Calculated properties

When Tl2HgS4 (I-42m) is calculated with r2SCAN+rVV10, the atomic volume is 26 A^3/atom.
When K8NbMo7O24 (Pm-3m) is calculated with r2SCAN meta-GGA, the lowest of the three principal plasma energies is 4.61 eV, the second-highest principal plasma energy divided by the highest is 1, the flat-surface absorptance averaged over the solar spectrum is 42 %, the visible light transmittance of a film 10 nm thick is 97 %, the plasmonic FOM (−Re ε/Im ε) at 633 nm is 1.45 and the reflectivity at 633 nm is 55 %.
When RaPbF6 (01-12) (R-3) is calculated with r2SCAN meta-GGA, the surface energy per unit area is 0.4 J m-2.
We ran r2SCAN+rVV10 on RbTlCdSe3 (Cc) and found that its E_form is -0.8 eV atom⁻¹.
When Ta2Nb4PtAl (102) (Pmmm) is calculated with r2SCAN meta-GGA, the electron work function is 4.2 eV.
We ran r2SCAN+U+rVV10 on VMoO5 (P4/n) and found that its E_form is -2.1 eV atom⁻¹.
When Rb2RuNOF5 (I4mm) is calculated with HSE06 hybrid DFT, the theoretical band gap is 3.5 eV.
When Sc5As4Te (Immm) is calculated with r2SCAN meta-GGA, the theoretical band gap is 0.0 eV.
We ran r2SCAN+rVV10 on Ga3GeSbAs2 (Imm2) and found that its E_form is -0.3 eV atom⁻¹.
We ran r2SCAN meta-GGA on CaGa2Si2As2 (R-3m) and found that its magnetization M is 0.0 μB/atom.
We ran r2SCAN+rVV10 on Ge3SeS2 (P2_1/m) and found that its theoretical band gap is 0.0 eV.
When CdInAsTe (R3m) is calculated with r2SCAN meta-GGA, the magnetization M is 0.0 μB/atom.
We ran r2SCAN+rVV10 on LiAlTe2 (I-42d) and found that its E_form is -0.8 eV atom⁻¹.
We ran HSE06 with spin-orbit coupling where it matters, over all directions on AlGeO3 (P-31m) (carriers: both) and found that its effective mass of electrons is 0.43 m₀.
When LaC6 (P6/mmm) is calculated with r2SCAN meta-GGA, the density is 4.45 g/cm3, the E_coh is 7.23 eV atom⁻¹ and the Fermi-level density of states is 0.235 per eV per atom.
We ran Boltzmann equation in r2SCAN on spinel MgRh2O4 (temperature: 300) and found that its average lattice thermal conductivity at 300 K from the Boltzmann transport equation with r2SCAN is 55.90 W/m·K, its lattice thermal conductivity along the least conductive direction at 300 K (BTE, r2SCAN) is 55.90 W/m·K, its ratio of maximum to minimum directional lattice thermal conductivity at 300 K from the Boltzmann transport equation with the r2SCAN functional is 1.00, its ⟨Γ/ω⟩ (phonon BTE, r2SCAN, 300 K) is 0.46 % and its fractional contribution of intermode tunnelling to κph at T = 300 K from the phonon Boltzmann equation in r2SCAN is 0.69 %.